First-principles data

Cu₂ZnSnTe₃Se (Cm, #8) by r²SCAN+rVV10 -> total solar absorptance of an opaque surface 68 %, luminous transmittance of a 10 nm thick film 53 %, width of the hyperbolic frequency range 0.00 eV, mean imaginary dielectric constant ε₂ due to interband transitions at wavelengths of 800 to 2500 nm 6.4
Na₃Tl(TeO₃)₂ (P3̄, #147) by HSE -> calculated direct gap E_g^dir 3.81 eV, calculated band gap including spin-orbit coupling 3.59 eV, calculated lowest direct bandgap including spin-orbit interaction 3.73 eV
Y5Rh2Ir (Pbam) by r²SCAN -> mean net atomic charge of Y from Bader analysis 1.50 e, mean net atomic charge of Rh from Bader analysis -2.35 e, mean net atomic charge of Ir from Bader analysis -2.82 e
Co₉Ge₄B₂ (I4̄2m, #121) by r²SCAN -> bulk modulus 207 GPa